First-principles data

Task: estimate the HSE06 result for Ba_Si in HfSiO4 (I41/amd) (with the pure elements as reservoirs) (remark: not checked against measurements).
Answer: formation energy with the Fermi level at midgap 8.91 eV, preferred defect charge q with the electron chemical potential at mid-gap -2 e, formation energy at the VBM for charge state +3 6.42 eV, formation energy at the VBM for charge state +1 8.39 eV, formation energy at the VBM for charge state 0 10.01 eV and formation energy at the VBM for charge state -2 16.16 eV

Q: What does HSE06 on r²SCAN geometries give for an excess Rh atom in non-crystalline Na2Si2O5 (charge +1, mean over cells) (remark: not checked against measurements; a learned potential made the glass)?
A: The effective migration barrier over 10 Å, measured from the lowest site is 2.49 eV.

Q: What does ωB97M-V/SMD//B3LYP-D4 give for the second intermediate in the aqueous cleavage of the Si-Si bond of SiH(SiH3)(OH)-SiH3 (a cluster model of silicon) by water (helped by NH3) (3 further explicit waters, etchant at 1 mol/L, associative path; at this point: with the bond broken and a new group on the center)?
A: The IAO charge on the central Si atom is 1.19 e and the charge of the departing Si atom in the intrinsic atomic orbital basis is -0.25 e.

Q: What does r²SCAN+rVV10 give for the reaction La* + Cl* + H(Me2amd)(g) → La(Me2amd)* + HCl(g) (Me2amd = N,N'-dimethylacetamidinate) at a top La atom (originally bonded to 8 Cl) on (10-10) surface of LaCl3 (1.96 nm² cell) (remark: not checked against measurements)?
A: The reaction energy of ligand uptake is 0.53 eV.